Simulation summary

## Ba₂AsI (space group R-3m)
SG4 results
E_f: -1.49 eV atom⁻¹